{"formula": "triclinic Ru11ReO47Br", "sg": "P1", "xc": "HSE", "calculated E_gap [eV]": 3.0}
{"formula": "rhombohedral Ga4Te3S", "sg": "R3m", "xc": "optB86b-vdW", "average volume per atom [Å³/atom]": 29}
{"formula": "W9TeO30", "sg": "Pmma", "xc": "HSE", "average volume per atom [Å³/atom]": 14}
{"formula": "orthorhombic BaYCuTe3", "sg": "Cmcm", "xc": "HSE", "calculated direct band gap [eV]": 1.52, "calculated SOC-corrected band gap [eV]": 0.96}
{"formula": "TiFe2Ni8Ga4Ge", "sg": "P4/mmm", "xc": "r²SCAN", "net magnetization [Bohr magnetons per atom]": 0.0}
{"formula": "orthorhombic Cs2SnS3", "sg": "Cmcm", "case": "(0 0 1) facet", "xc": "r²SCAN", "surface energy [J m⁻²]": 0.2}
{"formula": "tetragonal CuAlSn2As4", "sg": "I-42m", "case": "(1 1 0) facet", "xc": "r²SCAN", "surface energy [J m⁻²]": 0.8}
{"formula": "orthorhombic Sc3RuC4", "sg": "Immm", "xc": "GGA-PBEsol", "net magnetization [Bohr magnetons per atom]": 0.0}
{"formula": "hexagonal NbRh3", "sg": "P63/mmc", "xc": "r²SCAN", "shear modulus [GPa]": 151, "modulus of elasticity [GPa]": 383}
{"formula": "NbMo4As4", "sg": "I4/m", "xc": "r²SCAN", "net magnetization [Bohr magnetons per atom]": 0.0}
{"formula": "orthorhombic Sr3Pd2O5", "sg": "Immm", "xc": "HSE", "calculated direct band gap [eV]": 1.54}
{"formula": "Li2Mg3W5N10", "sg": "Cmcm", "case": "(001) surface", "xc": "the study of adsorption in HSE06+D4 (starting from r2SCAN's structures)", "Cl* adsorption energy ΔE_ads (hybrid DFT, HSE06+D4) [eV]": -2.99}
{"formula": "trigonal HfZnP2", "sg": "P3m1", "case": "(01-12) facet", "xc": "r²SCAN", "surface energy [J m⁻²]": 0.8}
{"formula": "trigonal Ti3O", "sg": "P-31c", "xc": "r²SCAN", "enthalpy of formation [eV per atom]": -1.5}
{"formula": "tetragonal Mg14InPb", "sg": "P4/mmm", "case": "(1 0 1) facet", "xc": "RPBE", "DFT-RPBE OH adsorption energy [eV]": -1.53, "RPBE ΔE_ads(*Cl) [eV]": -1.73, "RPBE ΔΔE_ads (Cl − OH) [eV]": -0.20}
{"formula": "orthorhombic CsTa2W7Si18C2N34", "sg": "Amm2", "xc": "r²SCAN", "enthalpy of formation [eV per atom]": -1.1}